HSE06 on r2SCAN geometries gives an H atom (neighbours Ga at 1.65 Å (which has 4 O), Zn at 1.72 Å (3 O); nearest O at 2.76 and 2.77 Å) at an O vacancy holding one H (charge -1; as H on metal; the missing O was bonded to 1 In, 1 Ga and 1 Zn; nearest metals Ga at 1.7 Å, Zn at 1.9 Å, Zn at 2.9 Å, In at 3.2 Å and In at 3.6 Å) in a-InGaZnO₄ at a low density of 5.24 g/cm³ (remark: such values missed their lab check, which had only other elements; a learned potential made the glass; it may ionize in a larger cell; metals trap two of the electrons, and in HSE06 such forms are almost never as stable as charge +1) a quadrupole coupling C_Q of ²H of 0.087 MHz and a field-gradient asymmetry η of 0.10.